Computed values

* Cu3NbTe2Se2 [Cmm2]: AMSET without the carriers' screening of phonons (r²SCAN's bands fitted to HSE06's, with spin-orbit coupling) polar optical phonon (POP) fraction of intrinsic hole scattering at 900 K 92 %, AMSET peak σS² along the most favorable axis divided by σS² along the least favorable axis at equal p-type doping and 900 K 1.7, p-type PF_max (AMSET, best axis, 900 K) 30.8 μW/(cm K²), AMSET-predicted p-type electrical conductivity at a carrier density of 10¹⁹ cm⁻³ and T = 900 K 99 S/cm, μ_p from AMSET at 900 K and 10¹⁹ holes/cm³ 62 cm²/Vs